Calculated properties

Ti2OsSi in F-43m, #216 by PBE → volumetric mass density 8.99 g cm⁻³, formation energy ΔE_cp relative to the most competing phases 255 meV/atom, cohesive energy E_c 6.38 eV/atom, D(E_F) 0.57 per eV per atom
BaPd in Pnma by r2SCAN → volumetric mass density 6.62 g cm⁻³, formation energy ΔE_cp relative to the most competing phases 23 meV/atom, cohesive energy E_c 3.63 eV/atom, D(E_F) 0.16 per eV per atom
NaFeCoAs2 in P4/nmm, #129 by r2SCAN → volumetric mass density 4.62 g cm⁻³, formation energy ΔE_cp relative to the most competing phases 108 meV/atom, cohesive energy E_c 3.49 eV/atom, D(E_F) 0.34 per eV per atom
Sc3SiC in Pm-3m, #221 by r2SCAN → volumetric mass density 3.37 g cm⁻³, formation energy ΔE_cp relative to the most competing phases -49 meV/atom, cohesive energy E_c 5.65 eV/atom, D(E_F) 0.47 per eV per atom
La3MnFeS7 in P6_3, #173 by r2SCAN → volumetric mass density 4.55 g cm⁻³, formation energy ΔE_cp relative to the most competing phases -12 meV/atom, cohesive energy E_c 5.25 eV/atom
Sr3Co2O5(OH)2·2H2O in P1, #1 by r2SCAN+rVV10 → volumetric mass density 4.17 g cm⁻³, formation energy ΔE_cp relative to the most competing phases 88 meV/atom, cohesive energy E_c 4.54 eV/atom
SrFeO4 in I4_1/a, #88 by r2SCAN+U+rVV10 → volumetric mass density 4.24 g cm⁻³, formation energy ΔE_cp relative to the most competing phases 245 meV/atom
Li2PtSn in F-43m, #216 by r2SCAN+rVV10 → volumetric mass density 8.78 g cm⁻³, formation energy ΔE_cp relative to the most competing phases -59 meV/atom, cohesive energy E_c 3.88 eV/atom, D(E_F) 0.32 per eV per atom
LaVO3 in Pnma by r2SCAN+U → volumetric mass density 6.50 g cm⁻³, formation energy ΔE_cp relative to the most competing phases -62 meV/atom
Cs2SrCeI6 in C2/m, #12 by r2SCAN+U → volumetric mass density 4.06 g cm⁻³, formation energy ΔE_cp relative to the most competing phases 59 meV/atom, D(E_F) 0.84 per eV per atom
PuW2O7 in Cmc21 by r2SCAN → volumetric mass density 9.55 g cm⁻³, formation energy ΔE_cp relative to the most competing phases 94 meV/atom, cohesive energy E_c 6.46 eV/atom, D(E_F) 0.14 per eV per atom
Tl2HgSnS4 in I-42m, #121 by r2SCAN+rVV10 → volumetric mass density 6.98 g cm⁻³, formation energy ΔE_cp relative to the most competing phases 4 meV/atom, cohesive energy E_c 3.09 eV/atom; vs experimental value: density = 6.876 g/cm³ (tetragonal, calculated from X-ray cell)